First-principles data

## Ti4C2SbAs [P-6m2, no. 187]
r2SCAN meta-GGA results
shear modulus: 87.2 GPa
Young's modulus: 222 GPa
Poisson ratio: 0.27
density: 6.08 g/cm³
hydrostatic bulk modulus: 161 GPa
universal anisotropy index: 0.46

## CaInMoF6 [P-31c, no. 163]
r2SCAN+U results
shear modulus: 9.3 GPa
Young's modulus: 25.2 GPa
Poisson ratio: 0.36
density: 3.64 g/cm³
hydrostatic bulk modulus: 21.8 GPa
universal anisotropy index: 1.8

## WNi2Zn [P4/mmm]
r2SCAN meta-GGA results
shear modulus: 97.0 GPa
Young's modulus: 253 GPa
Poisson ratio: 0.30
density: 12.4 g/cm³
hydrostatic bulk modulus: 214 GPa
universal anisotropy index: 1.2

## Mg3Zr2 [R-3m]
r2SCAN meta-GGA results
shear modulus: 28.8 GPa
Young's modulus: 74.1 GPa
Poisson ratio: 0.29
density: 3.78 g/cm³
hydrostatic bulk modulus: 58.4 GPa
universal anisotropy index: 3.7

## NiAuZn6 [P4/mmm, no. 123]
r2SCAN meta-GGA results
shear modulus: 38.5 GPa
Young's modulus: 105 GPa
Poisson ratio: 0.36
density: 9.82 g/cm³
hydrostatic bulk modulus: 125 GPa
universal anisotropy index: 1.5

## potassium hydrogen selenite [P-1, no. 2]
r2SCAN meta-GGA results
shear modulus: 15.0 GPa
Young's modulus: 37.3 GPa
Poisson ratio: 0.24
density: 3.25 g/cm³
hydrostatic bulk modulus: 23.8 GPa
universal anisotropy index: 0.41

## La6SbAs2P3 [C2/m, no. 12]
r2SCAN+rVV10 results
shear modulus: 43.7 GPa
Young's modulus: 109 GPa
Poisson ratio: 0.25
density: 5.64 g/cm³
hydrostatic bulk modulus: 71.4 GPa
universal anisotropy index: 0.79

## Ru5Rh [Cm, no. 8]
r2SCAN meta-GGA results
shear modulus: 191 GPa
Young's modulus: 480 GPa
Poisson ratio: 0.26
density: 12.5 g/cm³
hydrostatic bulk modulus: 330 GPa
universal anisotropy index: 0.06

## Sc2IrPd [P4/mmm]
r2SCAN meta-GGA results
shear modulus: 53.4 GPa
Young's modulus: 143 GPa
Poisson ratio: 0.34
density: 9.41 g/cm³
hydrostatic bulk modulus: 150 GPa
universal anisotropy index: 0.53

## Ca2Pd7GaP3 [I-4m2, no. 119]
r2SCAN meta-GGA results
shear modulus: 35.2 GPa
Young's modulus: 96.8 GPa
Poisson ratio: 0.38
density: 7.52 g/cm³
hydrostatic bulk modulus: 128 GPa
universal anisotropy index: 0.61

## BaSmCuS3 [Cmcm, no. 63]
r2SCAN meta-GGA results
shear modulus: 25.4 GPa
Young's modulus: 66.1 GPa
Poisson ratio: 0.30
density: 5.18 g/cm³
hydrostatic bulk modulus: 55.5 GPa
universal anisotropy index: 3.4

## RhPtAl [Pnma]
r2SCAN meta-GGA results
shear modulus: 87.8 GPa
Young's modulus: 233 GPa
Poisson ratio: 0.33
density: 12.8 g/cm³
hydrostatic bulk modulus: 226 GPa
universal anisotropy index: 0.10

## FePdAgAu [P4mm, no. 99]
r2SCAN meta-GGA results
shear modulus: 42.2 GPa
Young's modulus: 115 GPa
Poisson ratio: 0.37
density: 12.5 g/cm³
hydrostatic bulk modulus: 144 GPa
universal anisotropy index: 0.62

## Sr4MgGa2 [R-3m]
r2SCAN meta-GGA results
shear modulus: 12.9 GPa
Young's modulus: 32.7 GPa
Poisson ratio: 0.27
density: 3.51 g/cm³
hydrostatic bulk modulus: 23.6 GPa
universal anisotropy index: 0.77

## C7H7MgNO6 [C2/c, no. 15]
r2SCAN+rVV10 results
shear modulus: 20.2 GPa
Young's modulus: 50.5 GPa
Poisson ratio: 0.25
density: 1.87 g/cm³
hydrostatic bulk modulus: 22.6 GPa
universal anisotropy index: 5.2

## Ti2MoSi6 [C222, no. 21]
r2SCAN meta-GGA results
shear modulus: 147 GPa
Young's modulus: 343 GPa
Poisson ratio: 0.17
density: 4.85 g/cm³
hydrostatic bulk modulus: 171 GPa
universal anisotropy index: 0.11

## Ti6SiC4 [Cmcm]
r2SCAN meta-GGA results
shear modulus: 149 GPa
Young's modulus: 359 GPa
Poisson ratio: 0.21
density: 4.66 g/cm³
hydrostatic bulk modulus: 205 GPa
universal anisotropy index: 0.11

## Sr3Zn2Al4 [C2/m]
r2SCAN meta-GGA results
shear modulus: 31.8 GPa
Young's modulus: 76.1 GPa
Poisson ratio: 0.20
density: 3.59 g/cm³
hydrostatic bulk modulus: 41.3 GPa
universal anisotropy index: 0.42

## W4Al11 [P-1, no. 2]
r2SCAN meta-GGA results
shear modulus: 81.6 GPa
Young's modulus: 205 GPa
Poisson ratio: 0.26
density: 7.26 g/cm³
hydrostatic bulk modulus: 140 GPa
universal anisotropy index: 1.1

## Fe3Pt7 [C2/m]
r2SCAN meta-GGA results
shear modulus: 73.7 GPa
Young's modulus: 200 GPa
Poisson ratio: 0.36
density: 17.5 g/cm³
hydrostatic bulk modulus: 234 GPa
universal anisotropy index: 0.66

## Y2MgCu [P4/mmm, no. 123]
r2SCAN meta-GGA results
shear modulus: 28.5 GPa
Young's modulus: 72.6 GPa
Poisson ratio: 0.27
density: 4.51 g/cm³
hydrostatic bulk modulus: 52.6 GPa
universal anisotropy index: 0.74

## C16H16N2O10Zn [P1]
r2SCAN+rVV10 results
shear modulus: 8.9 GPa
Young's modulus: 23.9 GPa
Poisson ratio: 0.35
density: 1.87 g/cm³
hydrostatic bulk modulus: 21.2 GPa
universal anisotropy index: 4.0

## Y6ScIn2 [C2/m, no. 12]
r2SCAN meta-GGA results
shear modulus: 28.3 GPa
Young's modulus: 71.4 GPa
Poisson ratio: 0.26
density: 5.07 g/cm³
hydrostatic bulk modulus: 50.2 GPa
universal anisotropy index: 0.60

## Nb3AlC2 [P6_3/mmc, no. 194]
r2SCAN meta-GGA results
shear modulus: 149 GPa
Young's modulus: 362 GPa
Poisson ratio: 0.22
density: 6.79 g/cm³
hydrostatic bulk modulus: 213 GPa
universal anisotropy index: 0.06